Simulation summary

| Compound | Symmetry | System | Method | Calculated bandgap energy [eV] | experiment |
|---|---|---|---|---|---|
| SrVSbO6 | P-1 | P-1 ordered phase, 67% dissimilar pairs | DFT-HSE06 | 3.28 | - |
| FeNb2TeS5 | Cm | - | DFT-r2SCAN | 0.00 | - |
| AlB5N6 | P3m1 | - | DFT-r2SCAN | 3.99 | - |
| K4HClBr2 | P2/m | - | DD-RSH-CAM | 6.75 | - |
| Mg4CdZnS6 | P2/m | - | DFT-HSE06 | 2.47 | - |
| ordered Mg0.75Cd0.25O | Cmmm | - | DFT-HSE06 | 4.02 | - |
| Mg4Hf4Cu3AgIn4 | P-43m | - | rMS-RPBEl | 0.00 | - |
| HfSnPt2Se8 | C2/m | - | DFT-HSE06 | 0.00 | - |
| Ba2AgLiTe2F2 | P-4m2 | sheared by +4.5% between the [001] and [100] axes | GLLB-SC | 3.49 | - |
| Co3Cd2 | P4/mmm | - | MGGAC | 0.00 | - |
| ordered SnMgSe0.5Te1.5 | P3m1 | - | r2SCAN+rVV10 | 0.39 | - |
| CH3GeNO | Pnma | - | r2SCANh+SOC | 6.32 | - |
| SnS | Imm2 | +2% axial strain along [001] at fixed cross-section | rev-vdW-DF2 | 0.00 | unstrained SnS (Pnma): band gap 1.06 eV (single crystal, 300 K, indirect, XPS and IPES) |
| fluorite-type PtSn2 | - | under biaxial strain of +0.75% in the (111) plane | HISS+SOC | 0.00 | - |
| Cs2ZrI3Cl3 | Fmm2 | - | DSH | 4.34 | - |
| SrLaPSe | R3m | - | mTASK | 2.27 | - |